{"formula": "H_i near the SiO2/Si0.75Ge0.25(001) interface, Si0.75Ge0.25 strained to Si", "case": "6.8 Å into the Si0.75Ge0.25 from interface 2, bonded to 1 Ge + 1 Si at charge +1, bonded to 1 Si at charge -1", "xc": "TASK", "remark": "one site in one model; a metastable level in HSE06; the same calculation in HSE06 missed its lab check", "transition level above valence band of Si0.75Ge0.25 (+1/0) [eV]": 0.46}
{"formula": "H at an interstitial site near the interface between HfO2/SiO2 and strained Si0.75Ge0.25(001) (in-plane lattice parameter of Si)", "case": "0.4 Å into the Si0.75Ge0.25 from interface 4, the lower (001) face of Si0.75Ge0.25 against SiO2, bonded to 2 Si at charge +1, bonded to 1 Si at charge -1", "xc": "DFT-HSE06", "remark": "one site in one model; this method missed its lab check", "transition level above valence band of Si0.75Ge0.25 (+1/-1) [eV]": 0.44, "transition level below conduction band of Si0.75Ge0.25 (+1/-1) [eV]": 0.48, "transition level above valence band of amorphous HfO2 (+1/-1) [eV]": 3.94, "transition level below conduction band of amorphous HfO2 (+1/-1) [eV]": 1.61, "transition level above valence band of amorphous SiO2 (+1/-1) [eV]": 4.51, "transition level below conduction band of amorphous SiO2 (+1/-1) [eV]": 2.96}